According to DFT-PBEsol, monoclinic Ge₄O₂SBr₂ (C2/m) (remark: without LO-TO splitting) has a top optical phonon of 494 cm⁻¹.

At the RPA@r²SCAN level, cubic Ru₂Si (Fm3̄m) shows an energy of formation of 0.0 eV per atom.

According to DFT (LDA), orthorhombic YRhC₂ (Amm2) (ε_[010] = -2%, uniaxial) has a density of states within about 0.2 eV of the Fermi level of 0.193 states/eV per atom.

According to HSE06+D3(BJ), CdI2-type VTe₂ ((0001) biaxial strain, ε = -4.5%) has a density of states within about 0.2 eV of the Fermi level of 0.347 states/eV per atom, a spin polarisation near the Fermi level of 42.91 %, a largest spin moment on one atom of 1.849 μB, an energy relative to the unstrained cell of 27.58 meV/atom and a mean in-plane stress, positive in tension of -4.032 GPa.

According to DFT-PBEsol, beta-Co2As2O7 (C2/m) (at 15 GPa) (remark: doubtful) has a calculated band gap of 0.0 eV.

At the hybrid DFT (HSE06) level, hexagonal PdNiAs (P6̄2m) shows an energy of formation of -0.5 eV per atom.

According to DFT-PBEsol, NaCdP (P63/mmc) has a mean electron mass of 0.04 electron masses.

At the hybrid DFT (HSE06) level, Pd2NiAl3 (P4/mmm) shows an energy of formation of -0.9 eV per atom.

At the optB88-vdW level, trigonal W₃SSe₅ (P3m1) shows a density of states within about 0.2 eV of the Fermi level of 0.420 states/eV per atom.

According to DFT-PBEsol, Ga4P2AsSb (I-42m) has a calculated smallest direct gap of 0.548 eV.

At the DFT-PBEsol level, CsCaSbBr6 (P312) shows a mean electron mass of 1.10 electron masses.

According to DFT-PBEsol, trigonal BaCaLi₂P₂ (P3̄m1) has an elastic constant C13 of 28.68 GPa, an elastic constant C33 of 73.35 GPa, an elastic constant C44 of 37.84 GPa, a Poisson's ratio (Hill average) of 0.204, a longitudinal speed of sound in a polycrystal of 5.398 km/s and a transverse speed of sound in a polycrystal of 3.293 km/s.

In the lab, Sb2Se3 (phase not stated) shows a band gap of 1.2 eV (direct, approximate). At the r²SCAN+D3(BJ)-ATM+SOC level, monoclinic Sb₂Se₃ (C2/m) (remark: doubtful: the gap is so narrow that the bands may be crossed or inverted) shows a calculated band gap of 0.1 eV.

According to hybrid DFT (HSE06), hexagonal Pt (P6₃/mmc) has a density of states within about 0.2 eV of the Fermi level of 1.151 states/eV per atom and a mean Fermi velocity of 4.947 10⁵ m/s.

According to AM05, cubic Si₃As₄ (P4̄3m) has a calculated smallest direct gap of 0.557 eV.

At the hybrid DFT (HSE06) level, monoclinic TaAg₂In (P2/m) (remark: without LO-TO splitting) shows a top optical phonon of 175 cm⁻¹.